Computed values

crystal, symmetry, system, theory, mean distance from C to 3 Al neighbours (for the defect's C) [Å], mean distance from Li to 3 N neighbours (for the defect's Li) [Å]
wurtzite AlN, P63mc, "C on N's site next to Li on Al's site, charge -2, C3v symmetry", HSE06 at r2SCAN's lattice, 1.893, 1.993